First-principles data

compound & symmetry & case & functional & remark & result & measured \\
\hline
Pb$_6$HgSTe$_6$ & R3m, #160 & - & HISS+SOC & doubtful: this method may have relaxed the cell to another structure than the given one & electron effective mass 0.31 m0 & - \\
NiAuSn$_2$ & P$\bar{3}$m1, #164 & - & r2SCAN+rVV10 & - & D(E) averaged from about 0.2 eV below to about 0.2 eV above E$_F$ 0.417 states/eV per atom; mean magnitude of the group velocity on the Fermi surface 7.855 10⁵ m/s; ħω_p (directional average) 6.523 eV; intraband plasma frequency ω$_p$ (E ∥ ab) 7.137 eV; ω$_p$ ∥ c 5.077 eV; ρ × λ (directional average) 10.35 10⁻¹⁶ Ω m² & - \\
MgYCu$_4$ & F$\bar{4}$3m, #216 & - & rVV10 & - & cell volume per atom 16.0 A^3/atom & - \\
VGe$_3$S$_8$ & Immm, #71 & - & PBEsol & not the ground state; doubtful: the cell and its end members may not have kept one structure & mixing energy relative to VS$_2$ and GeS$_2$ in the P42/mnm structure -4.340 meV atom⁻¹ & - \\
MgIr$_2$Sn$_2$ & P$\bar{3}$m1, #164 & - & HSE06 & - & bulk modulus B$_0$ 144 GPa & - \\
BaLa$_2$Pt$_3$Sn$_3$ & R32, #155 & - & HSE06 & - & cell volume per atom 26.2 A^3/atom & - \\
Pb$_3$ZrTi$_2$O$_9$ & P4mm, #99 & - & HSE06 & - & theoretical energy band gap 3.07 eV & - \\
KCuAgBiCl6 & R3 & - & PBEsol & - & mean clamped-ion dielectric constant 3.599; static refractive index n(0) averaged over directions 1.897; optical anisotropy Δn (n$_e$ − n$_o$) -0.317 & - \\
V$_4$Co$_4$SiGe$_3$ & P$\bar{4}$3m, #215 & at a pressure of 4 GPa & r2SCAN+rVV10 & - & theoretical smallest valence-to-conduction band gap at the same k-point 1.224 eV & - \\
Ta3W4Mo & Pmm2 & - & PBEsol & - & D(E) averaged from about 0.2 eV below to about 0.2 eV above E$_F$ 0.804 states/eV per atom; G$_{Hill}$ 91.59 GPa; Young's modulus E in the Hill approximation 246.5 GPa; ν$_{VRH}$ 0.345; polycrystalline longitudinal elastic wave velocity v$_l$ 4.751 km s⁻¹; polycrystalline transverse sound velocity 2.308 km s⁻¹ & - \\
magnesium orthosilicate & Cmc2$_1$, #36 & - & PBEsol & - & lowest q = 0 optical phonon frequency ν$_{opt}$ (minus sign if imaginary) 99.14 cm-1; mean clamped-ion dielectric constant 3.324; static refractive index n(0) averaged over directions 1.823 & Mg2SiO4 (forsterite): refractive index 1.67 (at 589 nm, single value for birefringent crystal) \\
Hf$_3$SSe$_4$Te & P3m1, #156 & +1% strain applied along the [11$\bar{2}$0] axis & r2SCAN+D3(BJ) & - & ⟨ε$_⊥$⟩ -0.185 % & - \\